Calculations on the ligand transfer F* + SiCl3(CH3) → Cl* + SiFCl2(CH3), which hands Cl to a top Si atom (originally bonded to 3 O and 1 F) on α-cristobalite SiO2(101) with 4.9 F per nm² (1.63 nm² cell) with RPBE//r²SCAN+rVV10 (remark: r2SCAN+rVV10 missed its lab check on barriers) yield an activation barrier (from the adsorbed state) of 2.26 eV, a transition-state energy (relative to the separated reactants) of 2.49 eV, a reverse barrier (from the adsorbed products) of 2.25 eV and an overall barrier (largest rise from any state to a later one, desorption included) of 2.49 eV. Calculations on the reaction B2H6(g) → BH3* + BH3(g) (dissociative adsorption) at the two atoms of one dimer (bare Ge and bare Ge) on otherwise H-terminated Si(001)-(2×1) with a top layer of Ge (periodic surface cell, 2.36 nm²) with HSE06-D3(BJ)//r²SCAN+rVV10 (remark: r2SCAN+rVV10 missed its lab check on barriers; the products lie above the transition state; the saddle covers only part of the step) yield an activation barrier (from the adsorbed state) of 0.49 eV, a transition-state energy (relative to the separated reactants) of 0.07 eV and an overall barrier (largest rise from any state to a later one, desorption included) of 0.97 eV. With rev-vdW-DF2//r²SCAN+rVV10, we obtain for the etch step (*N)Si(OH)3 + H2O(g) → *NH + Si(OH)4(g) (H2O breaking the last Si-N back bond; once the site has reacted with 2 H2O) on NH2/NH-terminated β-Si3N4(0001) (6.0 and 6.0 nm⁻², respectively) (1.50 nm^2 surface supercell) (remark: r2SCAN+rVV10 missed its lab check on barriers) an activation barrier (from the adsorbed state) of 1.67 eV, a transition-state energy (relative to the separated reactants) of 1.16 eV and a reverse barrier (from the adsorbed products) of 2.36 eV. Calculations on the etch step Br2(g) → 2 Br (each on 1 Ge) (Br2 breaking its Br-Br bond) on buckled-dimer p(2×2) phase of the pristine Ge(100) surface (supercell cross-section 1.28 nm²) with r²SCAN+rVV10 (remark: not checked against measurements; no saddle was found) yield an activation barrier (from the start of the path) of 0.00 eV. With HSE06-D3(BJ)//r²SCAN+rVV10 with a ωB97M-V cluster correction, we obtain for the etch step (*Si)2(*SiF)SiF + HF(g) → (*Si)(*SiF)SiF2 + *SiH (HF breaking the Si-Si back bond; biaxially strained by +2%) on F/Si(100)-(2×1) with F-Si-Si-F dimers (supercell cross-section 1.23 nm²) (remark: r2SCAN+rVV10 missed its lab check on barriers) an activation barrier (from the adsorbed state) of 1.65 eV, a transition-state energy (relative to the separated reactants) of 1.29 eV and a reverse barrier of 2.17 eV. Calculations on the reaction SiMe3(NMe2) → C5H14NSi* + H* (by C-H scission; SiMe3(NMe2) = (dimethylamino)trimethylsilane) on clean copper (100) surface (simulation cell cross-section 1.01 nm²) with rev-vdW-DF2//r²SCAN+rVV10 (remark: r2SCAN+rVV10 missed its lab check on barriers) yield an activation barrier (from the adsorbed state) of 1.23 eV and a transition-state energy (relative to the separated reactants) of 0.46 eV. Calculations on the reaction SiMe3(NMe2) → SiMe3* + NMe2* (dissociative adsorption) on bare TiN(100) surface (periodic surface cell, 1.16 nm²) with rev-vdW-DF2//r²SCAN+rVV10 (remark: r2SCAN+rVV10 missed its lab check on barriers; a lower path may exist; its electronic state is in doubt) yield an activation barrier (from the adsorbed state) of 1.24 eV and an overall barrier (largest rise from any state to a later one) of 1.24 eV. With rev-vdW-DF2//r²SCAN+rVV10, we obtain for the reaction BH2* → BH* + H* (decomposition of an adsorbed fragment; the group's H moves to a surface Si atom that is three or more bonds from its site, and its B atom bonds to a surface Si atom that is bonded to its site) at the two atoms of one dimer (Si-BH2 and Si-H) on otherwise clean Si(001)-2×1 with one C atom in the nearest like top site not bonded to the site (periodic surface cell, 2.36 nm²) (remark: r2SCAN+rVV10 missed its lab check on barriers; the reference surface relaxed to a lower form; the surface rearranged as it relaxed) an activation barrier of 1.13 eV and a reverse barrier of 0.68 eV. With rev-vdW-DF2//r²SCAN+rVV10, we obtain for the reaction AlMe* → Al* + Me* (further dissociation; following AlMe3 → AlMe2* + Me* and then AlMe2* → AlMe* + Me*; the grafted Al is bonded to four Mo of the surface) on adsorbate-free Mo(110) (periodic surface cell, 1.12 nm²) (remark: not checked against measurements) an activation barrier of 0.73 eV. Calculations on the reaction SiMe2(tBu)(NMe2) → C8H20NSi* + H* (by C-H scission; SiMe2(tBu)(NMe2) = (tert-butyl)(dimethylamino)dimethylsilane) on clean ruthenium (0001) surface (simulation cell cross-section 1.01 nm²) with optB88-vdW//r²SCAN+rVV10 (remark: r2SCAN+rVV10 missed its lab check on barriers) yield an activation barrier (from the adsorbed state) of 0.47 eV and a transition-state energy (relative to the separated reactants) of -0.57 eV. With RPBE//r²SCAN+rVV10, we obtain for the reaction O-Hf(NEtMe)3* + H2O → O-Hf(NEtMe)2(OH)* + HNEtMe (co-reactant's ligand exchange; following O-H* + Hf(NEtMe)4 → O-Hf(NEtMe)3* + HNEtMe; the grafted Hf is bonded to two O and one OH of the surface) on hydroxylated monoclinic HfO2(001), with 7.6 bridging OH per nm² (1.06 nm² cell) (remark: r2SCAN+rVV10 missed its lab check on barriers; a higher saddle may lie on the way; the barrier may be largely the molecule's release from another site) an activation barrier (from the adsorbed state) of 1.32 eV, a transition-state energy (relative to the separated reactants) of 1.06 eV and a reverse barrier (from the adsorbed products) of 0.98 eV.